First-principles data

- PbS₂ (lead(IV) sulfide), slab cut parallel to the (010) plane, ~10 Å thick, outermost Pb replaced by Mn: r2SCAN meta-GGA max. atomic spin moment ms 4.488 μB
- Tl₂MnCl₂Br₄ (I4/mmm): PBEsol+SOC max. atomic spin moment ms 2.925 μB, magnitude of the largest atomic orbital magnetic moment 0.062 μB
- Ag₂CrGaF₈ (Cmmm): HISS max. atomic spin moment ms 2.562 μB
- MoVPt₂Se₈ (P2): HSE06 hybrid DFT (remark: doubtful) max. atomic spin moment ms 1.778 μB